First-principles data

According to rev-vdW-DF2, the elementary step NH<sub>3</sub>* → NH<sub>2</sub>* + H* on PF<sub>3</sub>-covered Ru(0001) with 2.9 preadsorbed PF<sub>3</sub> per nm² (simulation cell of 1.02 nm² in the surface plane) (remark: this method missed its lab check on clean surfaces' barriers) has an activation barrier relative to the adsorbed reactant of 1.26 eV, a reverse barrier referenced to the products adsorbed separately of 1.30 eV and a difference in gas-referenced transition-state energy between the covered and clean surfaces (covered − clean) of -0.13 eV.
At the ωB97M-V/SMD//B3LYP-D4 level, the intermediate in the aqueous cleavage of the Cd-S bond of Cd(OH)(H2O)2-SH (a cluster model of CdS) by HBr (3 further explicit waters, etchant at 1 mol/L, its parts already together, a path on which the metal first binds the new group; at this point: with the bond whole and a new group other than water on the metal) shows a Wiberg index of the scissile Cd–S bond to the leaving group of 0.38, a q<sub>IAO</sub>(central Cd) of 1.41 e, an intrinsic atomic orbital (IAO) charge of the departing sulfur of -0.77 e and a Wiberg bond order of the new Cd–Br bond of 0.28.
According to DD-r2SCAN, the Ge<sub>Ga</sub>-N<sub>i</sub> associate in GaN (ground-state configuration in each charge state) (remark: the pair may not be bound; not checked against measurements) has a minimum eigenvalue of the elastic dipole tensor P(q = +2), electron chemical potential at the VBM (positive for a defect that expands the host) of 12.1 eV, an intermediate principal component of the defect elastic dipole in charge state +2, Fermi energy at the valence-band maximum, positive for a defect that expands the host of 15.1 eV and a highest principal component of the elastic dipole tensor, P<sub>max</sub> (charge state +2, Fermi level at the valence band maximum, positive for expansion of the host) of 22.8 eV.
At the DD-r2SCAN level, the Li<sub>Ga</sub>-Sn<sub>Ga</sub> associate in beta-Ga<sub>2</sub>O<sub>3</sub> (ground-state configuration in each charge state) (remark: the supercell may bias an open shell's anisotropy; not checked against measurements) shows a minimum principal component of the elastic dipole tensor for q = 0 (positive = expansive) of 8.0 eV, a second-largest principal component of the elastic dipole tensor for charge state 0 (positive if the defect expands the lattice) of 11.1 eV and a P<sub>1</sub> in the 0 charge state (elastic dipole principal values ordered P<sub>1</sub> ≥ P<sub>2</sub> ≥ P<sub>3</sub>, positive for dilatation of the crystal) of 12.6 eV.
At the DFT-HSE06 level, a vacancy of Si next to interstitial H in alpha-quartz SiO2 (P3221) (net spin 2 μB at charge +1 and 1 μB at charge 0) (remark: one vibration describes it poorly; such values missed their lab check) shows an effective phonon energy at charge +1, +1/0 configuration coordinate of 54 meV, a Huang–Rhys factor S for relaxation in charge state 0 from the geometry of charge state +1 of 66, an effective phonon energy at charge 0, +1/0 configuration coordinate of 61 meV and a PL band width W(0 K) for electron capture by the +1 state of 0.52 eV.
At the r2SCAN ΔSCF on HSE06 geometries level, an O atom (bonded to 3 Al at 1.73 to 1.94 Å; 3.7 Å from the defect's centre; 3.7 Å into the amorphous Al2O3 from the interface) at interstitial H (charge -1; 4.7 Å into the amorphous Al2O3 from the interface) in a stack of amorphous Al<sub>2</sub>O<sub>3</sub> capped with amorphous HfO<sub>2</sub> (remark: atoms' shifts narrowly missed their lab check; one small model of the interface; not converged with the cell's size) shows an O 1s core-level shift (CLS) referenced to the same atom in the defect-free cell of -0.45 eV.
At the optB88-vdW on rev-vdW-DF2 geometries level, an ordered monolayer of the amine C8H19N (R-NH2 → RNH2*, R = octyl) on clean Ti(0001) single-crystal surface (3.85 molecules/nm², 2 per cell) (remark: this kind of calculation missed its lab check; r2SCAN+rVV10's magnetism here may be an artefact; such changes were mostly too negative; noisy by about 0.05 eV; without spin, though the layer may be magnetic) shows a Φ<sub>coated</sub> − Φ<sub>uncoated</sub> of -2.43 eV.
According to B2GP-PLYP-D3(BJ)//ωB97X-D3(BJ), the gas-phase dissociative ionization e⁻ + Ti(CH2Ph)Cl3 → Ti(CH2Ph)Cl2 + Cl⁺ + 2 e⁻ (remark: not checked against measurements) has a 0 K thermochemical limit for the reaction of 16.90 eV.
At the DFT-HSE06 level, the N<sub>O</sub>-Ti<sub>In</sub> associate in bixbyite In<sub>2</sub>O<sub>3</sub> (Ia-3) (charge +3, spin 1/2, on the In site with 6 O at a mean 2.19 Å, about C1 symmetry, nucleus: In with 5 O at 2.11 to 2.18 Å, 2.63 Å from the atom with the most spin) (remark: the isotropic part lacks core polarization) shows an A<sub>iso</sub>(¹¹⁵In) of -39.4 MHz and a ¹¹⁵In dipolar hyperfine coupling T (A∥ = A<sub>iso</sub> + 2T) of 6.96 MHz.
According to ωB97M-V//ωB97X-D3(BJ), the ligand-exchange pathway from SiHCl(CH<sub>2</sub>CH<sub>3</sub>)<sub>2</sub> + Zn(C<sub>2</sub>H<sub>5</sub>)<sub>2</sub> to SiH(CH<sub>2</sub>CH<sub>3</sub>)<sub>3</sub> + Zn(C<sub>2</sub>H<sub>5</sub>)Cl in the gas phase (remark: not checked against measurements) has an enthalpy barrier at 298 K with respect to the free reactants on the singlet potential energy surface of 96.7 kJ/mol.
At the LAK on r2SCAN geometries level, an O atom (bonded to 1 Ga and 3 Zn; 3.59 Å from the defect) at interstitial H (charge -1; as a hydroxyl; nearest metals Zn at 2.4 Å, Ga at 2.4 Å, Zn at 2.5 Å, Zn at 2.7 Å and Zn at 2.7 Å) in amorphous Ga-Zn oxide (Ga:Zn = 1:5) (remark: such values missed their lab check; a learned potential made the glass; metals trap two of the electrons, and in HSE06 such forms are almost never as stable as charge +1; includes a lasting rearrangement of the glass) shows a ¹⁷O NMR quadrupolar coupling parameter C_Q of -3.72 MHz.
At the rev-vdW-DF2 level, the band of the O-H stretch of hydrogen-bonded OH bonded to three Al (the lower in wavenumber of 2 such; one mode per cell) at the reacting site after the step O-H* + HfCl4 → O-HfCl3* + HCl on hydroxylated α-Al2O3(1-102), with 4.1 terminal OH and 4.1 bridging OH per nm² (1.2 nm² cell) (remark: such values missed their lab check in r2SCAN+rVV10; the product may have lower forms) shows a harmonic vibrational frequency of 2518 cm-1.
According to DFT-r2SCAN, an O atom (bonded to 3 In and 1 Ga; 2.46 Å from the defect) at an O vacancy holding two H (charge +2; as one H on metal and a hydroxyl; the missing O was bonded to 2 In and 1 Ga; nearest metals Ga at 1.8 Å, In at 2.0 Å, In at 2.3 Å, In at 3.2 Å and In at 3.5 Å) in amorphous In-Ga-Zn-O (In:Ga:Zn = 10:1:1) (remark: such values missed their lab check; a learned potential made the glass) has a ¹⁷O NMR quadrupolar coupling parameter C_Q of -4.01 MHz and an asymmetry parameter of the nuclear quadrupole interaction of 0.50.
At the LAK on r2SCAN geometries level, a Ga atom (bonded to 4 O; 3.59 Å from the defect) at an O vacancy (charge 0; the missing O was bonded to 2 In and 2 Ga; nearest metals Ga at 1.6 Å, Ga at 1.7 Å, In at 2.6 Å, In at 2.8 Å and Ga at 3.4 Å) in a-In-Ga-O (cation ratio In:Ga = 2:1) (remark: such values missed their lab check; a learned potential made the glass; includes a lasting rearrangement of the glass) shows a ⁷¹Ga quadrupolar coupling constant C_Q of 22.8 MHz.
According to HSE06 on r2SCAN geometries, an extra Ti atom in OSG (SiCOH) in which one quarter of the bridges are CH<sub>2</sub> (charge state q = 0, lowest-energy site per supercell, averaged over supercells) (remark: not checked against measurements; the glass is a bond-switching model) has an incorporation energy relative to an isolated Ti atom of -2.33 eV.
At the r2SCAN-D4/SMD//B3LYP-D4 level, the aqueous cleavage of the Si-O bond of Si(OH)3-OH by water (1 further explicit water, in pure water, associative path) (remark: this method missed its lab check; the change with temperature is unreliable) shows a lg(k/s⁻¹) per bond from Eyring theory in pure H2O at 80 °C of -2.3 and a lg(k/s⁻¹) per bond from Eyring theory in pure H2O at 160 °C of -1.0.